Compound  Space group  Functional  Remark  Result
SrZn2Ge2  P4/nmm  DFT-r2SCAN  -  colour parameter L* 75; CIELAB a* -1; colour coordinate b* -7; CIELAB chroma C* 7
Ca4Pd  Ibam  DFT-r2SCAN  -  ρλ product along the least favorable axis 29.5 ×10⁻¹⁶ Ω m²
Ga4Al2Sn  P-1  DFT-r2SCAN  -  ε2^inter(3 eV) 7.7; ε2^inter(5 eV) 1.6
Ni5CuAl6  Cmmm  DFT-r2SCAN  metallic, and in good metals electrons carry most of the heat  bulk-to-shear modulus ratio 2.06; compressional wave velocity 6.82 km/s; shear wave velocity 3.70 km/s; average sound velocity 4.13 km/s; T_Debye 538 K; minimum lattice thermal conductivity 1.5 W/m-K
InSnF3  Cmcm  r2SCAN+rVV10  -  pressure derivative of the band gap -382 meV/GPa; calculated band-gap deformation potential dE_g/d ln V 6.12 eV; calculated dE_g^dir/d ln V 6.88 eV; B 16.0 GPa
Pd4AgAl  P4/mmm  DFT-r2SCAN  -  reflectivity for light of wavelength 450 nm 51 %; reflectivity for light of wavelength 550 nm 54 %; reflectivity for light of wavelength 633 nm 58 %; reflectivity for light of wavelength 650 nm 58 %
Mg2CrNb2O8  C2/c  r2SCAN+U  -  maximum sphere-projected spin moment 3.01 μ_B
In2ZrBr6  P2_1/c  r2SCAN+rVV10  -  distance to the convex hull 0.0 meV/atom; atomization energy per atom 3.48 eV atom⁻¹; crystallographic density Dx 4.63 g/cm3